r2SCAN meta-GGA gives the (100) surface of TiP$_{2}$S$_{6}$ (Fdd2) (terminated by half a layer of S, with S, P, 2 S, Ti, half a layer of S and S beneath, from the bulk band edges) an ionisation energy of 6.8 eV.
r2SCAN+rVV10 gives the (101) surface of AgCd2AlSe4 (I-42m) (ending in half a plane of Ag over Se, from the bulk band edges) an ionisation energy of 5.9 eV.
r2SCAN meta-GGA gives the (001) surface of BaCaCoN$_{2}$ (C2/m) (Ba-terminated, with N beneath, from the bulk band edges) (remark: The ionisation energy lies outside the usual range, so it may be wrong) an ionisation energy of 1.7 eV.
r2SCAN+rVV10 predicts that the (112) surface of cristobalite-like GeSe$_{2}$ (I-42d) (terminated by 1.5 Se (out of 2 Se), with Ge beneath, from the bulk band edges) has an ionisation energy of 6.2 eV.
r2SCAN meta-GGA predicts that the (11-1) surface of KLiYF$_{5}$ (P2$_{1}$/c) (terminated by 2 F, with K beneath, from the bulk band edges) has an ionisation energy of 7.9 eV.
r2SCAN meta-GGA predicts that the (0001) surface of CsSb(PO$_{4}$)$_{2}$ (P-3) (terminated by half a layer of Cs, with O beneath, from the bulk band edges) has an ionisation energy of 5.8 eV.
r2SCAN meta-GGA predicts that the (001) surface of keutschite (AgCu$_{2}$AsS$_{4}$) (terminated by half a layer of Cu, with 2 S beneath, from the bulk band edges) has an ionisation energy of 5.0 eV.
HSE06 hybrid DFT gives the (510) surface of CuTi2O5 (C2/c) (ending in 3 O (out of Ti2O4) over 2 Cu, O, Ti2O2 (out of Ti2O4) and Ti2O4, from the bulk band edges) an ionisation energy of 7.9 eV.
r2SCAN meta-GGA gives the (01-12) surface of Ca$_{2}$YSbO$_{6}$ (R-3) (O-terminated, with O and YSb beneath, from the bulk band edges) an ionisation energy of 6.0 eV.
r2SCAN meta-GGA predicts that the (001) surface of KY2CuS4 (Cmcm) (ending in KCuS over S, from the bulk band edges) has an ionisation energy of 4.4 eV.
HSE06 hybrid DFT gives the (210) surface of MgTe (F-43m) (ending in half a plane of Mg over Te, from the bulk band edges) an ionisation energy of 7.2 eV.
r2SCAN+U gives the (11-1) surface of Cu$_{3}$TiO$_{4}$ (P2/m) (O-terminated, with O and Cu$_{3}$Ti beneath, from the bulk band edges) an ionisation energy of 5.0 eV.